Computed values

CoNiW2P4 [P-3m1], +4.5% shear strain between [0001] and [1-100] by DFT-LDA => density of states within about 0.2 eV of the Fermi level 0.333 states/eV per atom